Simulation summary

Crystal	Space group	System	Method	Remark	Result
MgTa8	No. 139	-	DFT-PBEsol	-	volume 17.9 Å³ per atom
β-InSe	-	+1% equibiaxial strain in (0001)	SevenNet-l3i5+D3(BJ) (machine-learned potential)	-	energy relative to the unstrained cell 1.475 meV/atom; mean in-plane stress, positive in tension 0.775 GPa
NiPt2Mo3Si3	No. 156	-	DFT-HSE06	-	elastic constant C33 297.6 GPa; elastic constant C44 52.26 GPa; Poisson's ratio (Hill average) 0.414; longitudinal speed of sound in a polycrystal 5.104 km/s; transverse speed of sound in a polycrystal 1.956 km/s; elastic Debye temperature 262.1 K
Al3Fe5	No. 229	+2% equibiaxial strain in (001)	DFT-HSE06	-	net magnetic moment 1.61 μB per atom
HgPbS2	No. 12	-	WC	-	volume 23.1 Å³ per atom
V3TaTi2C4	No. 164	-	DFT-HSE06	-	density of states within about 0.2 eV of the Fermi level 0.316 states/eV per atom; spin polarisation near the Fermi level 17.86 %; largest spin moment on one atom 1.039 μB
Ni2Co3Mo5	No. 8	under an applied pressure of 10 GPa	vdW-DF2	-	density of states within about 0.2 eV of the Fermi level 1.098 states/eV per atom
FeCu2Ga	P4/mmm	-	DFT (LDA)	without LO-TO splitting	highest zone-center phonon frequency 284 cm⁻¹